First-principles data

1. hafnium dihydride (101)/AlGaAs2(100) [zincblende (110)] Schottky contact, lattice match 3: r2SCAN+rVV10 with HSE06 band edges (remark: this method failed a lab check: a barrier's change between two metals on one substrate) n-SBH 0.771 eV, p-SBH 0.979 eV
2. interface between cobalt(0001) and lead fluoride (111): r2SCAN+rVV10 with HSE06 band edges n-SBH 2.17 eV
3. Hf5Al3N(10-10)/ThNiSn(110) Schottky contact: r2SCAN+rVV10 with HSE06 band edges (remark: this method failed a lab check: a barrier's change between two metals on one substrate) n-SBH -0.0765 eV, p-SBH 0.309 eV
4. Hf5Te4(100)/rhombohedral gallium oxide (01-12) Schottky contact: r2SCAN+rVV10 with HSE06 band edges (remark: this method failed a lab check: a barrier's change between two metals on one substrate) n-SBH 0.606 eV, p-SBH 4.03 eV
5. Pnma NiGe(001) on Pnnm FeAs2(010): r2SCAN+rVV10 with HSE06 band edges (remark: this method failed a lab check: a barrier's change between two metals on one substrate) n-SBH 0.487 eV, p-SBH 0.837 eV
6. tantalum dioxide (100)/argon(111) Schottky contact: r2SCAN+rVV10 with HSE06 band edges (remark: this method failed a lab check: a barrier's change between two metals on one substrate) n-SBH 3.95 eV, p-SBH 6.46 eV
7. I4/mcm Mo2B(001) on Fm-3m K2Te(110): r2SCAN+rVV10 with HSE06 band edges (remark: this method failed a lab check: a barrier's change between two metals on one substrate) n-SBH 0.192 eV, p-SBH 2.59 eV
8. rock-salt niobium nitride (100)/boron arsenate (100) Schottky contact: r2SCAN+rVV10 with HSE06 band edges (remark: this method failed a lab check: a barrier's change between two metals on one substrate) n-SBH 1.59 eV, p-SBH 5.15 eV
9. monolayer PdSe2 on Ti(0001): r2SCAN+rVV10 with HSE06 band edges (remark: the sheet didn't stay whole; this method failed a lab check: a barrier's change between two contacts, against spectra) n-SBH 1.08 eV, p-SBH 1.17 eV
10. Fd-3m TiW(110) [bcc (110)] on Cc Cu2GeSe3(010), fit 2: r2SCAN+rVV10 with HSE06 band edges (remark: this method failed a lab check: a barrier's change between two metals on one substrate) n-SBH -0.132 eV, p-SBH 0.615 eV
11. P213 CoSi(111) on Fm-3m Na2Se(111): r2SCAN+rVV10 with HSE06 band edges (remark: this method failed a lab check: a barrier's change between two metals on one substrate) n-SBH 1.42 eV, p-SBH 1.53 eV
12. LaRh2(110)/copper aluminum diselenide (110) Schottky contact: r2SCAN+rVV10 with HSE06 band edges (remark: this method failed a lab check: a barrier's change between two metals on one substrate) n-SBH 1.15 eV, p-SBH 1.16 eV
13. Ag(111) on YF3(001) (β-YF3 structure): r2SCAN+rVV10 with HSE06 band edges n-SBH 4.35 eV
14. silver(100)/rubidium fluoride (100) Schottky contact, lattice match 2: r2SCAN+rVV10 with HSE06 band edges (remark: this method failed a lab check: a barrier's change between two metals on one substrate) n-SBH 3.20 eV, p-SBH 4.55 eV
15. aluminum(111)/lanthanum fluoride selenide (0001) Schottky contact: r2SCAN+rVV10 with HSE06 band edges (remark: this method failed a lab check: a barrier's change between two metals on one substrate) n-SBH -0.0387 eV, p-SBH 2.49 eV
16. platinum(111)/zirconium germanate (001) Schottky contact: r2SCAN+rVV10 with HSE06 band edges (remark: this method failed a lab check: a barrier's change between two metals on one substrate) n-SBH 1.93 eV, p-SBH 3.89 eV